| crystal | space group | system | functional | remark | result |
|---|---|---|---|---|---|
| TiSi2 (titanium disilicide) | Cmcm | Cr diffusing by the vacancy mechanism, substituting for Ti, with an Ti vacancy partner, cell setting a < c < b, rich conditions bounded by the elemental phases or by spontaneous vacancy formation, other compounds neglected | PBEsol on r2SCAN geometries | the same calculation in r2SCAN missed its lab check; an upper bound; diffusion in real samples may be far faster | Q with thermal equilibrium vacancies (Ti-rich limit) 7.45 eV; Q with thermal equilibrium vacancies (Si-rich limit) 5.44 eV |
| Ru2Al3 | I4/mmm | Bi migration by the vacancy mechanism, starting from Bi on Ru's site and a vacancy of Ru, whose lowest pair has Bi moved to Al's site, rich limits set by the pure elements or spontaneous vacancies, ignoring other compounds | r2SCAN meta-GGA | this method missed its lab check; an upper bound; diffusion in real samples may be far faster | Q with thermal equilibrium vacancies (Ru-rich limit) 5.57 eV; Q with thermal equilibrium vacancies (Al-rich limit) 3.66 eV |
| Ir (iridium) | Fm-3m | Os diffusing by the vacancy mechanism, substituting for Ir, as a complex with a vacant Ir site | PBEsol on r2SCAN geometries | the same calculation in r2SCAN missed its lab check on differences between solutes | Q with thermal equilibrium vacancies 5.20 eV; activation energy of diffusion at a fixed vacancy concentration 3.36 eV |
| Os (osmium) | P6_3/mmc | Mg diffusing by the vacancy mechanism, substituting for Os, as a complex with a vacant Os site | optB86b-vdW on r2SCAN geometries | the same calculation in r2SCAN missed its lab check on differences between solutes | Q with thermal equilibrium vacancies 6.03 eV; activation energy of diffusion at a fixed vacancy concentration 2.72 eV |
| TaN (tantalum nitride) | P-62m | Be diffusing by the vacancy mechanism, substitutional on the Ta site, paired with a Ta vacancy, chemical potentials limited by the elemental phases or spontaneous vacancy formation, competing compounds neglected | optB86b-vdW on r2SCAN geometries | the same calculation in r2SCAN missed its lab check; may not be converged with the cell's size; diffusion in real samples may be far faster | Q with thermal equilibrium vacancies (Ta-rich limit) 6.86 eV; Q with thermal equilibrium vacancies (N-rich limit) 4.18 eV |
| Mo2C | Pbcn | Si migration by the vacancy mechanism, on Mo's site, paired with a vacancy of Mo, axes a < c < b, rich limits set by the pure elements or spontaneous vacancies, ignoring other compounds | PBEsol on r2SCAN geometries | the same calculation in r2SCAN missed its lab check; diffusion in real samples may be far faster | Q with thermal equilibrium vacancies (Mo-rich limit) 5.27 eV; Q with thermal equilibrium vacancies (C-rich limit) 4.97 eV |
| NiAl (nickel monoaluminide) | Pm-3m | Nb diffusing by the vacancy mechanism, substitutional on the Al site, paired with an Al vacancy, chemical potentials limited by the elemental phases or spontaneous vacancy formation, competing compounds neglected | RPBE on r2SCAN geometries | the same calculation in r2SCAN missed its lab check; an upper bound; diffusion in real samples may be far faster | Q with thermal equilibrium vacancies (Ni-rich limit) 2.30 eV; Q with thermal equilibrium vacancies (Al-rich limit) 3.34 eV |
| NbSi2 (niobium disilicide) | P6_222 | Ir diffusing by the vacancy mechanism, substitutional on the Si site, paired with a Si vacancy, chemical potentials limited by the elemental phases or spontaneous vacancy formation, competing compounds neglected | PBEsol on r2SCAN geometries | the same calculation in r2SCAN missed its lab check; diffusion in real samples may be far faster | Q with thermal equilibrium vacancies (Nb-rich limit) 2.22 eV; Q with thermal equilibrium vacancies (Si-rich limit) 3.21 eV |
| WC | P-6m2 | Sb migration by the vacancy mechanism, on C's site, paired with a vacancy of C, rich limits set by the pure elements or spontaneous vacancies, ignoring other compounds | r2SCAN meta-GGA | this method missed its lab check; diffusion in real samples may be far faster | Q with thermal equilibrium vacancies (W-rich limit) 6.07 eV; Q with thermal equilibrium vacancies (C-rich limit) 6.53 eV |
| Mo3Al | Pm-3n | Ge diffusing by the vacancy mechanism, Ge on an Mo site next to an Mo vacancy, the lowest-energy complex having Ge shifted to Al's site, μ limits set by elemental references or spontaneous vacancies, other phases excluded | r2SCAN meta-GGA | this method missed its lab check; an upper bound; diffusion in real samples may be far faster | Q with thermal equilibrium vacancies (Mo-rich limit) 5.03 eV; Q with thermal equilibrium vacancies (Al-rich limit) 4.69 eV |
| Cu (copper) | Fm-3m | Bi diffusing by the vacancy mechanism, substituting for Cu, as a complex with a vacant Cu site | RPBE on r2SCAN geometries | the same calculation in r2SCAN missed its lab check on differences between solutes | Q with thermal equilibrium vacancies 1.21 eV; activation energy of diffusion at a fixed vacancy concentration 0.24 eV |
| RuTi | Pm-3m | Zr diffusing by the vacancy mechanism, substitutional on the Ti site, paired with a Ti vacancy, chemical potentials limited by the elemental phases or spontaneous vacancy formation, competing compounds neglected | r2SCAN meta-GGA | this method missed its lab check; an upper bound; diffusion in real samples may be far faster | Q with thermal equilibrium vacancies (Ru-rich limit) 4.62 eV; Q with thermal equilibrium vacancies (Ti-rich limit) 6.31 eV |
| ZrN | Fm-3m | Be migration by the vacancy mechanism, on Zr's site, paired with a vacancy of Zr, rich limits set by the pure elements or spontaneous vacancies, ignoring other compounds | r2SCAN meta-GGA | this method missed its lab check; diffusion in real samples may be far faster | Q with thermal equilibrium vacancies (Zr-rich limit) 5.09 eV; Q with thermal equilibrium vacancies (N-rich limit) 2.87 eV |
| Ta (tantalum) | Im-3m | Bi diffusing by the vacancy mechanism, substituting for Ta, as a complex with a vacant Ta site | PBEsol on r2SCAN geometries | the same calculation in r2SCAN missed its lab check on differences between solutes | Q with thermal equilibrium vacancies 3.70 eV; activation energy of diffusion at a fixed vacancy concentration 0.43 eV |
| Ag (silver) | Fm-3m | Na diffusing by the vacancy mechanism, substituting for Ag, as a complex with a vacant Ag site | r2SCAN meta-GGA | this method missed its lab check on differences between solutes | Q with thermal equilibrium vacancies 1.33 eV; activation energy of diffusion at a fixed vacancy concentration 0.49 eV |
| Pd2Si (palladium silicide) | P-62m | La diffusing by the vacancy mechanism, substitutional on the Pd site, paired with a Pd vacancy, chemical potentials limited by the elemental phases or spontaneous vacancy formation, competing compounds neglected | RPBE on r2SCAN geometries | the same calculation in r2SCAN missed its lab check; the whole cell distorts, so it may depend on the cell's size; diffusion in real samples may be far faster | Q with thermal equilibrium vacancies (Pd-rich limit) 2.18 eV; Q with thermal equilibrium vacancies (Si-rich limit) 1.18 eV |